Computed values

## Zn3Mn3O8 (C2/m), (20-1) surface, ending in Zn over Zn and O, from the bulk band edges
HSE06 results
CBM depth below vacuum: 4.71 eV